Simulation summary

In$_{4}$NiSr (001) (Pmma, no. 51) by r2SCAN meta-GGA -> r²SCAN adsorption energy E$_{ads}$ of molecularly adsorbed NH$_{3}$ -0.77 eV
TbLiCs$_{2}$Cl$_{6}$ (Fm-3m, no. 225) by r2SCAN meta-GGA (remark: 4f levels left out) -> theoretical band-gap energy 5.53 eV
Sn$_{15}$TiO$_{32}$ (Fmmm, no. 69) by B3LYP -> ΔE$_{f}$ -1.76 eV/atom
Hf$_{6}$ScN (C2/c, no. 15), Vac$_{\mathrm{Sc}}^{×}$ defect, Sc-rich by DFT (PBEsol) -> E$_{form}$ 2.97 eV
SmIr3P (I4mm), (112) surface by RPA, on RPBE's structures -> H adsorption energy (RPA) -0.76 eV
Pb4Zr3TiO12 (Pm), (010) surface by r2SCAN meta-GGA -> surface formation energy 1.24 J/m^2
Ru$_{16}$Ca$_{7}$SiO$_{48}$ (Cm, no. 8) by r2SCAN meta-GGA -> shear modulus G 47 GPa, elastic modulus (E) 122 GPa
CuLaBaTe$_{3}$ (Cmcm, no. 63) by r²SCAN+rVV10 -> ΔE$_{f}$ -1.52 eV/atom